{"compound": "orthorhombic tantalum(V) oxide", "space_group": "No. 59", "system": "+1.5% uniaxial strain parallel to [010]", "method": "PET-OMAD-S (machine-learned potential)", "remark": "doubtful", "energy relative to the unstrained cell [meV/atom]": 2.334, "uniaxial stress, positive in tension [GPa]": 3.666}
{"compound": "MgZn4S3Se2", "space_group": "R3m", "system": "+3.6% uniaxial strain along [1-100], other dimensions held", "method": "PBEsol", "energy relative to the unstrained cell [meV/atom]": 8.869, "uniaxial stress, positive in tension [GPa]": 3.661}
{"compound": "CGaMo2 MAX phase", "system": "-2% uniaxial strain parallel to [1-100]", "method": "PET-OMat-S (machine-learned potential)", "energy relative to the unstrained cell [meV/atom]": 3.632, "uniaxial stress, positive in tension [GPa]": -4.410}
{"compound": "3R delafossite CuO2Y", "system": "(0001) biaxial strain, ε = +2.4%", "method": "WC", "energy relative to the unstrained cell [meV/atom]": 9.952, "mean in-plane stress, positive in tension [GPa]": 4.299}
{"compound": "tetragonal Pt4Ti3", "space_group": "No. 139", "system": "-0.8% uniaxial strain parallel to [100]", "method": "MEAM (force field)", "energy relative to the unstrained cell [meV/atom]": 0.125, "uniaxial stress, positive in tension [GPa]": -0.295}
{"compound": "BaAlGaB2O7", "space_group": "R3", "system": "-1.2% uniaxial strain along [11-20]", "method": "PBEsol", "energy relative to the unstrained cell [meV/atom]": 0.747, "uniaxial stress, positive in tension [GPa]": -1.345}
{"compound": "tetragonal GaLi2Te4Tl", "space_group": "No. 82", "system": "+2% uniaxial strain parallel to [001]", "method": "PBEsol+D3", "energy relative to the unstrained cell [meV/atom]": 0.766, "uniaxial stress, positive in tension [GPa]": 0.415}
{"compound": "tetragonal In3NaP2Te2", "space_group": "No. 115", "system": "(001) biaxial strain, ε = -2%", "method": "r²SCAN+rVV10", "energy relative to the unstrained cell [meV/atom]": 5.033, "mean in-plane stress, positive in tension [GPa]": -1.337}